Computed values

OH-terminated amorphous HfO2 (6.7 OH nm⁻²), surface O atom (bonded to 3 Hf, and to Zr of the adsorbate; 2.6 Å below the adsorbate-free surface's top heavy atom) beside the adsorbed product of the step O-H* + Zr(NMe2)4 → O-Zr(NMe2)3* + HNMe2, coverage 0.84 per nm² by r²SCAN ΔSCF on r²SCAN+rVV10 geometries (remark: its lab check passed, but had no case like this; one small patch, and a learned potential made the glass; the product may have lower forms) → binding energy Eb of the oxygen 1s level with respect to the vacuum level of the surface without adsorbates (calibrated to one measured line) 534.82 eV, oxygen 1s core-electron binding energy shift (ΔCEBE) from the same level in the substrate 0.47 eV, O 1s BE shift from the substrate line (initial-state part only) 0.45 eV, final-state component of the O 1s CLS (referenced to the substrate line) 0.02 eV